Simulation summary

r2SCAN+SOC run on BaMgAg2In (I-4m2, #119), (100) slab, 4.5-Å-thick slab (remark: doubtful: it includes the strain energy of another functional's geometry) finished: specific surface energy = 0.70 J/m²
PET-OMAD-S (machine-learned potential) run on Mg14YSn (P-6m2, #187), neutral Sn on the Mg site (Sn(Mg)) (next to 12 Mg), relative to the pure elements, supercell of 32 atoms finished: formation energy E_f = -0.43 eV
PET-OMat-S (machine-learned potential) run on Ba6IrPt (R-3, #148) (remark: without LO-TO splitting) finished: highest Γ-point phonon frequency = 117 1/cm
BEEF-vdW run on Rh2AsBi (P21/c, #14), neutral As on the Bi site (As(Bi)), relative to the pure elements, supercell of 32 atoms (remark: doubtful: it includes the strain energy of another functional's geometry) finished: formation energy E_f = -0.29 eV